## 2H-ZnS, +2.4% biaxial (0001) strain at constant perpendicular cell length
MACE-MPA-0 (machine-learned potential) results
energy relative to the unstrained cell: 11.42 meV/atom
mean in-plane stress, positive in tension: 3.541 GPa

## Al4NPAs2 [Cm], +3% biaxial strain in the (001) plane
GFN1-xTB (tight binding) results
energy relative to the unstrained cell: 11.12 meV/atom
mean in-plane stress, positive in tension: 3.037 GPa